DFT results

Calculations on SnSiTe₃ (P3̄1m) with r2SCAN+rVV10 yield a calculated band gap of 0.00 eV.